We ran r2SCAN on CaF2-type cobalt disilicide (+1% uniaxial strain along [111]) and found that its density of states N(E) averaged over approximately EF ± 0.2 eV is 0.324 states/eV per atom, its avg. Fermi velocity vF is 7.786 10⁵ m/s, its total energy per atom referenced to zero strain is 0.780 meV per atom and its applied uniaxial stress (σ > 0 for tension) is 2.198 GPa. When Li2CuNbO4 (P-6m2) is calculated with PBEsol, the density of states N(E) averaged over approximately EF ± 0.2 eV is 0.269 states/eV per atom. When Y3GaP4 (Pm-3m) is calculated with MS2 (remark: doubtful), the density of states N(E) averaged over approximately EF ± 0.2 eV is 0.245 states/eV per atom. When Sn (elemental tin) (I4̄3d) is calculated with r2SCAN, the density of states N(E) averaged over approximately EF ± 0.2 eV is 0.562 states/eV per atom. When B2 MgAu (Pm3̄m) (at 10 GPa) is calculated with r2SCAN+D3(BJ), the density of states N(E) averaged over approximately EF ± 0.2 eV is 0.250 states/eV per atom and the avg. Fermi velocity vF is 14.27 10⁵ m/s. When Ca₂FeO₂Cl₂ (I4/mmm) is calculated with PBEsol, the density of states N(E) averaged over approximately EF ± 0.2 eV is 0.251 states/eV per atom, the spin polarization around the Fermi energy is -63.07 % and the highest spin magnetic moment among all atomic sites is 2.800 Bohr magnetons. We ran PBEsol+D3 on Zn₂Al₃ (C2/m) and found that its density of states N(E) averaged over approximately EF ± 0.2 eV is 0.355 states/eV per atom. We ran AM05 on Zr₃Al (Pm3̄n) (on the lattice of Nb3Al) (remark: doubtful) and found that its density of states N(E) averaged over approximately EF ± 0.2 eV is 0.997 states/eV per atom.